According to DFT (PBEsol), the (110) surface of CoTi2Se4 in C2/m (10.0 Å film) has a specific surface energy of 0.81 J/m².

According to r2SCAN meta-GGA, the (11-20) surface of Au4Y2Mg3 in P-3m1 (film 9.5 angstroms in thickness) has a specific surface energy of 1.07 J/m².

At the PBEsol+D3(BJ) level, the (11-20) surface of ZnBeTe2 in P3m1 (film 10.3 angstroms in thickness) (remark: doubtful: it includes the strain energy of another functional's geometry) shows a specific surface energy of 0.58 J/m².

At the HSE06 hybrid DFT level, the (100) surface of CoCeGeH in P4/nmm (film 9.9 angstroms in thickness) (remark: doubtful: it includes the strain energy of another functional's geometry) shows a specific surface energy of 1.61 J/m².

At the r2SCAN meta-GGA level, the (101) surface of MgIn2Se4 in I-42m (15.5 Å film) shows a specific surface energy of 0.49 J/m².

At the PET-OMAD-S (machine-learned potential) level, the (010) surface of ZnHgS2 in Pna21 (film 11.9 angstroms in thickness) shows a specific surface energy of 0.31 J/m².

According to HISS, the (100) surface of In2ZnGeN4 in I-42m (film 7.1 angstroms in thickness) (remark: doubtful: it includes the strain energy of another functional's geometry) has a specific surface energy of 2.89 J/m².

According to DFT (PBEsol), the (11-20) surface of VMo2CrN4 in P3m1 (4.2 Å film) has a specific surface energy of 2.91 J/m².

At the r2SCAN meta-GGA level, the (110) surface of Ba3Ga4Si2 in C2/m (4.0 Å film) shows a specific surface energy of 0.78 J/m².

According to HISS, the (10-10) surface of Al7Zn2 in P-31m (film 4.2 angstroms in thickness) (remark: doubtful: it includes the strain energy of another functional's geometry) has a specific surface energy of 1.02 J/m².

At the r2SCAN+D3(BJ) level, the (100) surface of Al2Au2Y in I4/mmm (film 8.2 angstroms in thickness) shows a specific surface energy of 1.65 J/m².

At the MEAM (force field) level, the (11-20) surface of PdCo5 in P-3m1 (film 7.6 angstroms in thickness) shows a specific surface energy of 2.08 J/m².